DFT results

formula, case, method, remark, log10[uptake rate on W(110) / uptake rate on SiO₂] at 150 °C, log10[uptake rate on W(110) / uptake rate on SiO₂] at 250 °C, log10[uptake rate on W(110) / uptake rate on SiO₂] at 350 °C
W(110) (clean) vs. a-SiO₂ (4.1 OH nm⁻²), "initial uptake of tetrakis(ethylmethylamido)hafnium after the inhibitor bis(dimethylamino)dimethylsilane (100 Pa; a layer with a one-molecule gap in each cell wherever it stays), gas-phase precursor at a pressure of 10 Pa", transition-state theory on r²SCAN+rVV10 (no better than guessing on published processes), "this method missed its lab check on sticking probabilities; first steps on ideal surfaces, not a film's selectivity; one patch of a glass that a learned potential made; the slab has a lower form; this approach missed its lab check on selectivity; uptake on SiO2 may be too high", 0.6, 1.8, 2.6